Simulation summary

Crystal & Symmetry & Theory & Atomic volume [A^3/atom] \\
\hline
Mg$_2$Ba$_3$ & P4/mmm & PET-OMAD-S (machine-learned potential) & 43 \\
Sn$_5$Cr$_6$NbGe & P$\bar{6}$m2 & PBEsol & 16 \\
Ti2Ta2Co4Al5Ni3 & Cm & PBEsol & 13 \\
In$_2$HgAgPd$_4$Sc$_8$ & P2/m & SevenNet-l3i5 (machine-learned potential) & 20 \\